Calculated properties

Compound & Space group & Functional & Hill shear modulus [GPa] & Modulus of elasticity (Hill average) [GPa] & Poisson's ratio (Voigt–Reuss–Hill average) & Polycrystalline longitudinal sound velocity [km s⁻¹] & Transverse acoustic velocity v_T in polycrystalline form [km s⁻¹] & Debye temperature from elastic wave velocities [K] \\
\hline
Ti2TaCo & Ama2 & SevenNet-0 (machine-learned potential) & 30.79 & 87.12 & 0.415 & 4.803 & 1.832 & 249.8 \\